Calculated properties

We ran hybrid DFT (HSE06) on an Y dopant on a Zr site in ordered Hf0.5Zr0.5O2 (Pc) (polar orthorhombic phase, Hf and Zr in alternate (001) planes, charge 0, spin 1/2, about C1 symmetry, nucleus: O with 2 Hf at 2.05 to 2.28 Å and 1 Zr at 2.18 Å, 2.39 Å from the atom with the most spin) (remark: a lower, rearranged state exists) and found that its p-projected spin magnetization within the atom's PAW sphere is 0.231 electrons.
When the complex formed by a Si dopant on a Hf site and a Ti dopant on a Hf site in monoclinic HfO2 (charge -1, spin 1/2, about C1 symmetry, nucleus: O with 1 Ti at 2.01 Å and 2 Hf at 2.06 to 2.10 Å, 2.01 Å from the atom with the most spin) is calculated with hybrid DFT (HSE06), the p-projected spin magnetization within the atom's PAW sphere is -0.003 electrons.
When the complex formed by a Fe dopant on a Ga site and a Ge dopant on a Ga site in β-Ga2O3 (charge +1, spin 5/2, on the Ga site with 4 O at a mean 1.84 Å and the Ga site with 6 O at a mean 2.00 Å, about C1 symmetry, nucleus: O with 3 Ga at 1.87 to 2.09 Å and 1 Fe at 2.05 Å, 2.05 Å from the atom with the most spin) is calculated with hybrid DFT (HSE06), the p-projected spin magnetization within the atom's PAW sphere is 0.069 electrons.
When the complex formed by a Ge dopant on a Zr site and a Ti dopant on a Zr site in baddeleyite (ZrO2) (charge +1, spin 1/2, about C1 symmetry, nucleus: O with 3 Zr at 2.12 to 2.22 Å and 1 Ti at 2.37 Å, 2.51 Å from the atom with the most spin) is calculated with hybrid DFT (HSE06) (remark: a lower, rearranged state exists), the p-projected spin magnetization within the atom's PAW sphere is 0.016 electrons.
We ran hybrid DFT (HSE06) on the complex formed by a Li dopant on an Al site and a Ti dopant on an Al site in wurtzite AlN (P63mc) (charge 0, spin 1/2, about Cs symmetry, nucleus: N with 4 Al at 1.89 to 1.90 Å, 2.89 Å from the atom with the most spin) and found that its p-projected spin magnetization within the atom's PAW sphere is 0.032 electrons.